Calculated properties

the tetragonal Ti<sub>4</sub>CN(100) surface (space group I-4m2) (t<sub>film</sub> = 6.2 Å) was studied in vdW-DF-cx, where its DOS within ~0.2 eV of E<sub>F</sub> equals 0.723 states/eV per atom.

A neutral tungsten monovacancy (site 4 of 4) in monoclinic W<sub>4</sub>Se<sub>7</sub>Te (space group Cm) (24-atom simulation cell, with respect to the elemental phases) was studied in PBE+D3(BJ), where its formation enthalpy equals 3.75 eV.

orthorhombic CoNiF<sub>4</sub> (space group Cmmm) was studied in GGA-PBE, where its formation enthalpy equals -1.68 eV/atom.

As measured, bulk CdGeAs2 (I-42d) has a band gap of 0.54 eV (298 K). the chalcopyrite CdGeAs<sub>2</sub>(110) surface (t<sub>film</sub> = 8.4 Å) was studied in HSE06+D3(BJ), where its computed E<sub>g</sub> equals 1.24 eV.